Simulation summary

Within DFT-PBEsol, AgAuBa₂O₄ [#12] (remark: doubtful) is found to have a low-frequency dielectric constant of 19.
NaLi2VO4 [I-42m] was studied in DFT-PBEsol, where its low-frequency dielectric constant equals 8.